Calculated properties

formula & symmetry & theory & mean distance from the Zr site to its 4 nearest neighbours [Å] \\
\hline
ZrGeSiO$_6$ & P2 & DFT-PBE & 1.949 \\